At the PBEsol level, a V_Hf× center (13-fold site) in Hf₄O (#148) (supercell of 30 atoms) shows a computed gap between filled and empty levels of 0.000 eV.
According to MS-B86bl, the (10-10) surface of Y3PtAl3Si2 (P-62m) (11.8 Å film) (remark: doubtful: it includes the strain energy of another functional's geometry) has a surface energy of 1.10 J/m2.
According to r²SCAN, a (001)-oriented La₃Co surface (#62) (16.2 Å thick) has a mean distance to the nearest neighbour of 2.596 Å, a distance between the film's outermost nuclei of 16.12 Å and a shortest distance between two atoms of 2.211 Å.
At the rev-vdW-DF2 level, Pb₆SnPTe₆ (#1) (close dopant pair) shows a computed widest gap near the Fermi level of 0.391 eV and a computed gap between filled and empty levels of 0.391 eV.
At the HSE06 level, Ti substituting for Hf in HfZr4Zn5 (P4/mmm) (1 in 4) (remark: doubtful: it includes the strain energy of another functional's geometry) shows a substitution energy of 0.13 eV.
According to PBEsol+SOC, the (10-10) surface of NbCo (P63/mmc) (4.3 Å film) has a work function of 4.31 eV.
According to PET-MAD-S 1.6 (machine-learned potential), ZrRhAs (#216) has a bulk modulus of 147 GPa.
At the HSE06 level, a (100)-oriented CaAl₂Se₄ surface (#97) (11.2 Å thick) shows a surface energy of 0.14 J/m2.
According to HISS, a Nb_Ru× center (4-fold site) in Nb₃Ru₅B₂ (#127) (supercell of 40 atoms) has a density of states within about 0.4 eV of the Fermi level of 0.226 states/eV per atom.
According to rMGGAC, the (110) surface of Cr4Al (I4/m) (9.0 Å film) has a work function of 3.87 eV.
At the LDA level, a thin (111)-oriented layer of IrRh₃ (~11 Å thick, outermost Ir replaced by Pt) shows a work function of 5.64 eV.
At the r²SCAN level, a neutral Li interstitial in Y3CuSiSe7 (P63) (24-atom cell) shows a largest shift of a host atom of 0.258 Å.